Simulation summary

Formula & Symmetry & Theory & Small-sphere absorption in water over the 400–700 nm range [μm²/μm³] & Small-sphere absorption in water over the 700–1350 nm range [μm²/μm³] \\
\hline
Sc6RuGe2 & P-62m & DFT (r2SCAN) & 14 & 6.3 \\
BaSrAgZn & F-43m & DFT (r2SCAN) & 31 & 11 \\
MoFeSi & F-43m & DFT (r2SCAN) & 8.2 & 0.81 \\
FePt4 & I4/m & DFT (r2SCAN) & 10 & 2.6 \\
La4Au2O & Cmce & DFT (r2SCAN) & 30 & 5.8 \\
BaIn2GaSn & Imm2 & DFT (r2SCAN) & 12 & 4.4 \\
ScPd7Te2 & I4/mmm & DFT (r2SCAN) & 16 & 3.7 \\
Dy (dysprosium) & Im-3m & DFT (r2SCAN) & 18 & 10 \\
CoRh4Ga5 & P4/mmm & DFT (r2SCAN) & 17 & 6.5 \\
SrZnIn & C2/m & DFT (r2SCAN) & 17 & 4.9 \\
Sr3Ni4As4 & Immm & DFT (r2SCAN) & 27 & 7.7 \\
TiNbAuAl & Pmmm & DFT (r2SCAN) & 16 & 5.4 \\